Simulation summary

Task: estimate the DFT-PBEsol result for the orthorhombic LaSn<sub>2</sub> (100) surface in Cmmm, No. 65 (9.1 Å thick layer).
Answer: ⟨d<sub>NN</sub>⟩ 3.082 angstrom, distance between the top and bottom atomic planes of the slab 7.540 angstrom and shortest interatomic distance 2.955 angstrom

Task: estimate the DFT-PBEsol result for orthorhombic ordered WGe<sub>0.5</sub>Si<sub>1.5</sub> in Aem2, No. 39 (remark: doubtful: it includes the strain energy of another functional's geometry).
Answer: heat of formation -0.29 eV per atom

Q: What does DFT-PBEsol give for the beta-FeB (001) surface in Pnma, No. 62 (5.9 Å thick layer)?
A: The ⟨d<sub>NN</sub>⟩ is 1.894 angstrom, the distance between the top and bottom atomic planes of the slab is 4.897 angstrom and the shortest interatomic distance is 1.678 angstrom.

Q: What does DFT-PBEsol give for In3Ga3Sb5P in P31m?
A: The cell volume per atom is 29.9 Å³/atom.

Task: estimate the DFT-r2SCAN result for the trigonal TaSi<sub>3</sub>C<sub>4</sub> (11-20) surface in P3m1, No. 156 (4.7 Å thick layer).
Answer: density of electronic states g(E) within roughly 0.2 eV on either side of the Fermi level 0.111 states/eV per atom

Task: estimate the DFT (LDA) result for the tetragonal ordered Ge<sub>0.5</sub>Si<sub>0.5</sub>O<sub>2</sub> (100) surface in P-42<sub>1</sub>m, No. 113 (8.5 Å thick layer).
Answer: E<sub>vac</sub> − E<sub>CBM</sub> 5.62 eV

Q: What does PBE+D3(BJ) give for a neutral interstitial H atom (H<sub>i</sub>) in 1T-HfSe<sub>2</sub> (biaxially strained by +0.8% in the (0001) plane, supercell of 27 atoms, hafnium-rich) (remark: doubtful)?
A: The formation energy is 0.90 eV.

Task: estimate the HSE06@PBE result for a neutral Te vacancy (site 3 of 3) in SnGe2Te3 in Cm (24-atom cell).
Answer: computed widest band gap in the vicinity of the Fermi level 0.269 eV and computed HOMO-LUMO energy gap ΔE<sub>HL</sub> 0.269 eV

Experimentally, ZnO (phase not stated) has an electron affinity of 4.1 eV (from conduction band level).
Q: What does PBEsol+D3(BJ) give for the rocksalt ZnO (001) surface (10.7 Å thick layer)?
A: The E<sub>vac</sub> − E<sub>CBM</sub> is 3.76 eV.

Task: estimate the PET-MAD-S 1.6 (machine-learned potential) result for the (11-20) surface of Zn5S3Se2 in R3m (7.9 Å film).
Answer: surface energy per unit area 0.45 J/m^2

Q: What does r²SCAN+rVV10 give for the hexagonal In (0001) surface in P6<sub>3</sub>/mmc, No. 194 (19.4 Å thick layer)?
A: The density of electronic states g(E) within roughly 0.2 eV on either side of the Fermi level is 0.460 states/eV per atom.

Q: What does DFT-PBEsol give for the (010) surface of TiIrSi2 in Pmc21 (9.3 Å film)?
A: The workfunction is 4.81 eV.

Task: estimate the DFT-r2SCAN result for monoclinic Hf<sub>3</sub>Ti<sub>2</sub>MoN<sub>6</sub> in Pm, No. 6.
Answer: heat of formation -1.71 eV per atom

Q: What does DFT-PBE give for the (010) surface of MgPbS2 in Pmmn (14.2 Å film)?
A: The computed E<sub>gap</sub> is 1.39 eV.

Task: estimate the DFT-PBEsol result for Au substituting for Cd (site 3 of 4) in Cd6SSe5 in R3 (1 in 12).
Answer: computed HOMO-LUMO energy gap ΔE<sub>HL</sub> 0.000 eV

Q: What does HSE06@PBE give for trigonal HfSSe in P3m1, No. 156?
A: The computed E<sub>gap</sub> is 1.35 eV.

As measured, bulk InSe (rhombohedral, R3m) has a smallest direct gap of 1.35 eV.
Task: estimate the HSE06@PBE result for a 2D form of monoclinic InSe (thickness of 2 layers).
Answer: computed E<sub>g</sub>^dir 2.305 eV

Task: estimate the PET-MAD-S 1.6 (machine-learned potential) result for orthorhombic PtAgCuZn in Pmm2, No. 25.
Answer: heat of formation -0.13 eV per atom

Q: What does DFT-PBEsol give for the orthorhombic PtCuAl<sub>4</sub> (110) surface in Cmme, No. 67 (6.6 Å thick layer)?
A: The workfunction is 4.51 eV.

Task: estimate the DFT-PBEsol result for a neutral missing Te atom (V<sub>Te</sub>) (site 2 of 3) in monoclinic ordered Hg<sub>0.5</sub>Zn<sub>0.5</sub>S<sub>0.25</sub>Te<sub>0.75</sub> in Pm, No. 6 (32-atom simulation cell).
Answer: average outward displacement of the defect's nearest neighbors -0.481 angstrom and maximum host-atom displacement Δr<sub>max</sub> 0.887 angstrom

Q: What does PBE+D3(BJ) give for Se-site Sb (Sb<sub>Se</sub>) in trigonal HfSeTe in P3m1, No. 156 (substituted fraction x = 1/9)?
A: The a-axis lattice constant is 3.793 angstrom, the length of lattice vector c is 6.384 angstrom, the average of the 3 shortest interatomic distances from the doping site is 2.837 angstrom and the relative change in volume per atom is 0.142 %.

Task: estimate the DFT-r2SCAN result for a neutral missing Si atom (V<sub>Si</sub>) (site 11 of 11) in monoclinic GeSi<sub>11</sub> in Cm, No. 8 (36-site supercell, μ_Ge at the Ge-rich limit) (remark: doubtful).
Answer: formation energy 3.65 eV

Task: estimate the PBE+D3(BJ) result for a 2D form of rhombohedral Bi<sub>2</sub>Te<sub>2</sub>Se in R3m, No. 160 (thickness 1 layer).
Answer: cleavage energy E<sub>cl</sub> 0.46 J/m^2

Q: What does PBE+D3(BJ) give for a sheet of Mo2S3Te in P21/m (1 layer) (remark: doubtful)?
A: The ionization energy is 5.03 eV.

Task: estimate the DFT (LDA) result for the (10-10) surface of Sc2VN3 in P-3m1 (10.5 Å film).
Answer: workfunction 3.16 eV

Task: estimate the DFT-r2SCAN result for a neutral missing Ag atom (V<sub>Ag</sub>) (site 5 of 5) in hexagonal Ag<sub>4</sub>In in P-6m2, No. 187 (40-site supercell, μ_In at the In-rich limit) (remark: doubtful: it includes the strain energy of another functional's geometry).
Answer: formation energy 0.80 eV

Task: estimate the DFT-PBEsol result for a sheet of In5GaSe6 (remark: doubtful: it includes the strain energy of another functional's geometry).
Answer: heat of formation -0.47 eV per atom

Q: What does DFT-PBE give for the cubic Na<sub>3</sub>Bi (110) surface in Fm-3m, No. 225 (5.4 Å thick layer) (remark: doubtful: it includes the strain energy of another functional's geometry)?
A: The surface energy per unit area is 0.30 J/m^2.

Task: estimate the DFT-HSE06 result for monoclinic MgCd<sub>5</sub>O<sub>6</sub> in Cm, No. 8.
Answer: computed E<sub>gap</sub> 1.47 eV

Task: estimate the RPBE result for monoclinic ordered Ta<sub>0.5</sub>Nb<sub>0.5</sub>N in Pc, No. 7 (remark: doubtful).
Answer: electron effective mass 0.51 mₑ

Task: estimate the DFT-PBEsol result for the monoclinic Ni<sub>3</sub>Sn<sub>4</sub> (110) surface in C2/m, No. 12 (7.8 Å thick layer).
Answer: workfunction 4.52 eV

Q: What does PET-OMat-S (machine-learned potential) give for rhombohedral ordered Hf<sub>0.75</sub>Zr<sub>0.25</sub>N in R-3m, No. 166?
A: The cell volume per atom is 11.8 Å³/atom.